| crystal | system | functional | remark | calculated mean energy of the lowest majority-spin Mo d level in the gap (above the valence band edge) [eV] | calculated bottom of the lowest majority-spin Mo d level in the gap (above the valence band edge) [eV] | calculated top of the lowest majority-spin Mo d level in the gap (above the valence band edge) [eV] | filling of the lowest majority-spin Mo d level in the gap [%] | share on Mo of the lowest majority-spin Mo d level in the gap [%] |
|---|---|---|---|---|---|---|---|---|
| Zn₂SnO₄ (P₄₁₂₂) doped to 1.5×10²¹ cm⁻³ with Mo on the Sn sublattice (12.5% of sites) | periodically repeated neutral dopants, lattice constants fixed at the undoped r2SCAN values, no SOC | TASK on r²SCAN geometries | not checked against measurements | 1.92 | 1.82 | 2.01 | 100 | 73 |